DFT results

r2SCAN gives Sn₂AlSr (P2₁/m) a formation energy of -0.4 eV/atom.
r2SCAN gives InAu₃Cu₄ (Pmma) a formation energy of -0.1 eV/atom.
r2SCAN predicts that In₂Au₈Mg (Immm) has a formation energy of -0.2 eV/atom.
r2SCAN+rVV10 gives PuCuKSe₃ (Cmcm) a formation energy of -1.3 eV/atom.
r2SCAN predicts that Ni₄MgP₃ (P4/mmm) has a formation energy of -0.6 eV/atom.
r2SCAN predicts that InSrBa₄ (P4/mmm) has a formation energy of -0.2 eV/atom.
r2SCAN+rVV10 gives Li₃BiO(OH)₄·2H₂O (P1̄) a formation energy of -1.4 eV/atom.
r2SCAN gives Ta2Nb2Pd (Fmmm) a formation energy of -0.1 eV/atom.